Calculated properties

| Formula | Symmetry | Method | Result | expt. |
|---|---|---|---|---|
| LaYO3 | Imma | r2SCAN shifted to the HSE06 gap | long-wavelength refractive index 2.00; high-frequency relative permittivity 4.01; optical constant n at 589 nm 2.04; birefringence in the long-wavelength limit 0.077; birefringence at 589 nm 0.081; constringence 37 | - |
| LiSc2SbO6 | R3 | r2SCAN shifted to the HSE06 gap | long-wavelength refractive index 1.91; high-frequency relative permittivity 3.66; optical constant n at 589 nm 1.94; birefringence in the long-wavelength limit 0.034; birefringence at 589 nm 0.035; constringence 41 | - |
| UNpCl₆ | R-3, No. 148 | r2SCAN+U shifted to the HSE06 gap | long-wavelength refractive index 1.81; high-frequency relative permittivity 3.27; optical constant n at 589 nm 1.87; birefringence in the long-wavelength limit 0.043; birefringence at 589 nm 0.063; direct absorption onset at α = 1 μm⁻¹ 2.75 eV | - |
| Li₂UNpN₄ | I-4m2, No. 119 | r2SCAN shifted to the HSE06 gap | long-wavelength refractive index 2.93; high-frequency relative permittivity 8.60; optical constant n at 589 nm 3.71; birefringence in the long-wavelength limit 0.072; birefringence at 589 nm 0.670; direct absorption onset at α = 1 μm⁻¹ 2.09 eV | - |
| CuFeCrO4 | P4122 | r2SCAN+U shifted to the HSE06 gap | long-wavelength refractive index 2.14; high-frequency relative permittivity 4.58; optical constant n at 589 nm 2.20; birefringence in the long-wavelength limit 0.110; birefringence at 589 nm 0.120; constringence 25 | - |
| BaZnCl4 | Pbcn | r2SCAN+rVV10 shifted to the HSE06 gap | long-wavelength refractive index 1.73; high-frequency relative permittivity 2.99; optical constant n at 589 nm 1.75; birefringence in the long-wavelength limit 0.010; birefringence at 589 nm 0.010; constringence 45 | - |
| SrI2 | Pbca | r2SCAN+rVV10 shifted to the HSE06 gap | long-wavelength refractive index 1.97; high-frequency relative permittivity 3.87; optical constant n at 589 nm 2.02; birefringence in the long-wavelength limit 0.013; birefringence at 589 nm 0.013; constringence 24 | SrI2 (Pbca): refractive index 2.05 (at 435 nm, Eu-doped) |
| Cs2SiS3 | C2/m | r2SCAN+rVV10 shifted to the HSE06 gap | long-wavelength refractive index 1.91; high-frequency relative permittivity 3.65; optical constant n at 589 nm 1.96; birefringence in the long-wavelength limit 0.089; birefringence at 589 nm 0.104; constringence 25 | - |
| PaP₂S₆ | P4₂/m, No. 84 | r2SCAN+rVV10 shifted to the HSE06 gap | long-wavelength refractive index 2.24; high-frequency relative permittivity 5.00; optical constant n at 589 nm 2.36; birefringence in the long-wavelength limit 0.159; birefringence at 589 nm 0.148; direct absorption onset at α = 1 μm⁻¹ 2.34 eV | - |
| LaCoF₅ | C2/c, No. 15 | r2SCAN+U shifted to the HSE06 gap | long-wavelength refractive index 1.49; high-frequency relative permittivity 2.22; optical constant n at 589 nm 1.50; birefringence in the long-wavelength limit 0.024; birefringence at 589 nm 0.026; constringence 72 | - |
| Ag₂CuP₄O₁₂ | C2/c, No. 15 | r2SCAN shifted to the HSE06 gap | long-wavelength refractive index 1.66; high-frequency relative permittivity 2.75; optical constant n at 589 nm 1.68; birefringence in the long-wavelength limit 0.047; birefringence at 589 nm 0.055; constringence 49 | - |
| KMnCrSe₃ | P2₁/m, No. 11 | r2SCAN shifted to the HSE06 gap | long-wavelength refractive index 2.56; high-frequency relative permittivity 6.55; optical constant n at 589 nm 3.03; birefringence in the long-wavelength limit 0.353; birefringence at 589 nm 0.779; direct absorption onset at α = 1 μm⁻¹ 2.14 eV | - |
| GaZrBr₇ | Pc, No. 7 | r2SCAN+rVV10 shifted to the HSE06 gap | long-wavelength refractive index 1.90; high-frequency relative permittivity 3.60; optical constant n at 589 nm 1.96; birefringence in the long-wavelength limit 0.051; birefringence at 589 nm 0.067; constringence 18 | - |
| K₄CuMg₃F₁₂ | Im-3m, No. 229 | r2SCAN shifted to the HSE06 gap | long-wavelength refractive index 1.40; high-frequency relative permittivity 1.96; optical constant n at 589 nm 1.40; constringence 140; direct absorption onset at α = 1 μm⁻¹ 7.39 eV; calculated energy difference ΔE (absorption onset minus band gap) 2.91 eV | - |
| Tl2FeVF6 | I4/mmm | r2SCAN+U shifted to the HSE06 gap | long-wavelength refractive index 1.81; high-frequency relative permittivity 3.28; optical constant n at 589 nm 1.85; birefringence in the long-wavelength limit 0.024; birefringence at 589 nm 0.037; direct absorption onset at α = 1 μm⁻¹ 3.37 eV | - |
| BaZr(AsO₄)₂ | C2/m, No. 12 | r2SCAN shifted to the HSE06 gap | long-wavelength refractive index 1.73; high-frequency relative permittivity 3.00; optical constant n at 589 nm 1.75; birefringence in the long-wavelength limit 0.045; birefringence at 589 nm 0.047; constringence 48 | - |